r2SCAN+rVV10 predicts that Sr2Y5As5 [I4/mmm] has a lowest optical phonon frequency of 27 cm⁻¹, a highest zone-centre vibrational wavenumber excluding the longitudinal-optical (LO) shift of 214 cm⁻¹ and a vibrational frequency of strontium moving in phase with its own copies of 73 cm⁻¹.
r2SCAN+rVV10 gives RbTlSb2Te4 [P2/m] a lowest optical phonon frequency of 7 cm⁻¹ and a top of the phonon spectrum at Γ with the LO–TO correction applied of 163 cm⁻¹.
r2SCAN+D4 predicts that ZrCl3 [C2/m] has a lowest optical phonon frequency of 76 cm⁻¹, a top of the phonon spectrum at Γ with the LO–TO correction applied of 365 cm⁻¹, a total bandwidth of hyperbolic dispersion of 118 cm⁻¹ and a lowest IR-active phonon frequency of 88 cm⁻¹.
r2SCAN+rVV10 predicts that CaPb3Br8 [P-43m] has a lowest optical phonon frequency of 15 cm⁻¹ and a maximum phonon frequency ω_max of 193 cm⁻¹.
r2SCAN+rVV10 gives K2SbF5 [Cmcm] a lowest optical phonon frequency of 16 cm⁻¹, a top of the phonon spectrum at Γ with the LO–TO correction applied of 577 cm⁻¹, a total bandwidth of hyperbolic dispersion of 300 cm⁻¹ and a lowest IR-active phonon frequency of 50 cm⁻¹.
r2SCAN+rVV10 gives TlScO2 [R-3m] a lowest optical phonon frequency of 36 cm⁻¹ and a top of the phonon spectrum at Γ with the LO–TO correction applied of 585 cm⁻¹.
r2SCAN+rVV10 gives WS2 [P31m] a lowest optical phonon frequency of -71 cm⁻¹ and a top of the phonon spectrum at Γ with the LO–TO correction applied of 459 cm⁻¹.
r2SCAN+rVV10 gives CsCuZrSe3 [Cmcm] a lowest optical phonon frequency of 31 cm⁻¹, a top of the phonon spectrum at Γ with the LO–TO correction applied of 247 cm⁻¹ and a vibrational frequency of cesium moving in phase with its own copies of 64 cm⁻¹.